DFT results

formula, space group, case, functional, remark, result, experiment
Pb₃Hg₃SeS₅, Cm, -, PET-OMAD-S (machine-learned potential), -, Debye temperature (elastic) 113.0 K, -
NbPd, -, "film with its surfaces parallel to the (101) planes, about 9 Å thick ({111} on the underlying cubic axes), with Mn for the outermost Nb", SCAN+rVV10, -, E_vac − EF 4.3 eV, -
Ga₄AlSb₅, I-4, -, r2SCAN, doubtful: it includes the strain energy of another functional's geometry, ΔEf -0.2 eV/atom, -
In₇N₂P₂Sb₃, R3m, "neutral vacancy on the In sublattice (site 5 of 7), 42-atom cell, from the pure elements", PET-OMAD-S (machine-learned potential), -, formation energy E_f 1.8 eV, -
InZnBr3, P1, "Ag substituting for Zn (site 1 of 2), 1 in 6", r2SCAN, doubtful: it includes the strain energy of another functional's geometry, substitution energy E_sub 2.0 eV, -
TaCo₂Al, Fm-3m, "substitutional Ru impurity at the Co site, 1 in 16", r2SCAN, -, unit-cell edge length a 5.940 Å; ⟨d⟩ from the doped site to its 8 NNs 2.606 Å; lattice volume change on a per-atom basis 0.977 %, -
BC8 elemental silicon, -, "Pb at a substitutional site, 1 in 64", mBEEF, doubtful: it includes the strain energy of another functional's geometry, substitution energy E_sub 1.4 eV, -
Pb3SnS4, P21/m, "(010) surface, 6.2 Å film", r2SCAN, -, E_surf 0.4 J m⁻², -
CoCuO₃, R-3, "(11-20) surface, 9.7 Å film", HSE06, doubtful, computed VBM–CBM gap 0.8 eV, -
Co₅Ag₃, P2/m, "neutral C in an interstitial position, 32-atom cell, Ag-rich", r2SCAN, doubtful: it includes the strain energy of another functional's geometry, formation energy E_f 1.7 eV, -
Mg₅PdAl, P4/mmm, "substitutional Cu impurity at the Mg site (14-fold site), 1 in 20", r2SCAN+rVV10, -, mean density of states in a window of roughly ±0.4 eV centred on EF 0.328 states/eV per atom, -
Li₂YLuS₄, I-4m2, -, PET-OMAD-S (machine-learned potential), -, cell volume per atom 19 Å³/atom, -
VMo₂CrN₄, P-6m2, "substitutional Ti impurity at the Mo site, 1 in 8", PBEsol, -, substitution energy E_sub -2.2 eV, -
TaW₆, -, "film with its surfaces parallel to the (10-10) planes, about 10 Å thick ({541} on the underlying cubic axes), with Mo for the outermost W", HISS, -, computed VBM–CBM gap 0.0 eV, -
L12 Fe₃Ni, -, "(111) surface, 4.0 Å film", r2SCAN, -, total magnetic moment per atom 2.4 μB/atom, -
SrLaRu₂Ge₂, P4mm, "neutral vacancy on the Ru sublattice, 24-atom cell, from the pure elements", r2SCAN+SOC, doubtful: it includes the strain energy of another functional's geometry, formation energy E_f 1.3 eV, -
VMo3, Immm, "(010) surface, 10.9 Å film", PET-MAD-S 1.6 (machine-learned potential), -, E_surf 3.0 J m⁻², -
γ-TiAl, P4/mmm, "Mo substituting for Al, 1 in 16", HSEsol, -, mean density of states in a window of roughly ±0.4 eV centred on EF 0.588 states/eV per atom, -
titanium(IV) oxide-II, Pbcn, "substitutional K impurity at the Ti site, 1 in 8", r2SCAN, doubtful: the cell isn't fully relaxed, substitution energy E_sub 11.6 eV, -
S, P212121, "neutral S vacancy (site 2 of 4), 32-atom cell", RS-DDH, -, computed max. energy gap near EF 3.111 eV; computed energy gap between occupied and unoccupied states 3.111 eV, "undoped S (orthorhombic, Fddd): band gap 2.6 eV"
Mg₆IrZn, I4/mmm, -, PBEsol, -, mean density of states in a window of roughly ±0.4 eV centred on EF 0.327 states/eV per atom; modulus of rigidity (Hill average) 28.88 GPa; Hill-averaged Young's modulus 74.07 GPa; single-crystal elastic constant C11 116.5 GPa; single-crystal elastic constant C12 17.76 GPa; single-crystal elastic constant C13 49.65 GPa, -
Hf2WTiO8, Cmm2, "(010) surface, 10.1 Å film", r2SCAN, doubtful, spin polarization near EF 98.28 %; maximum atom-resolved spin moment 0.522 μB, -
LaVO₃ (lanthanum vanadium trioxide), Pnma, "(100) surface, 11.0 Å film", PBEsol, not the ground state, mean density of states in a window of roughly ±0.2 eV centred on EF 0.534 states/eV per atom; spin polarization near EF 97.16 %; maximum atom-resolved spin moment 1.479 μB, -
Zn₂Cl₃Br, Pmm2, "substitutional Cd impurity at the Zn site (next to 2 Br and 2 Cl), 1 in 8", HSE06+D3(BJ), doubtful: it includes the strain energy of another functional's geometry, substitution energy E_sub 0.3 eV, -
Ca₃Rh, Pnma, -, LDA, -, computed VBM–CBM gap 0.0 eV, -
Lu₂O₂Se (lutetium oxyselenide), P-3m1, "(11-20) surface, 5.6 Å film", PBEsol, -, conduction band minimum below the vacuum level 2.7 eV, -
BaCaAu₂Sb₂, P-3m1, "neutral vacancy on the Ba sublattice, 24-atom cell", r2SCAN, -, computed energy gap between occupied and unoccupied states 0.000 eV, -
Sr₂Cu₂CoO₂S₂, I4/mmm, -, PBEsol, -, ΔEf -1.4 eV/atom, -
InNbO4, P2/c, "Re substituting for Nb, 1 in 4", BLYP, -, computed max. energy gap near EF 2.169 eV; computed energy gap between occupied and unoccupied states 0.308 eV, -
La8CoPd3, R-3m, -, SOGGA, -, computed VBM–CBM gap 0.0 eV, -
Ge₂O₃, -, "neutral vacancy on the Ge sublattice (3-fold site) in a sheet, 30-atom cell", HSE06, -, computed max. energy gap near EF 4.912 eV; computed energy gap between occupied and unoccupied states 4.912 eV, -
Ba4AgIn, P4/mmm, "Pb substituting for Ag, 1 in 4", OFR2, -, mean density of states in a window of roughly ±0.4 eV centred on EF 0.942 states/eV per atom, -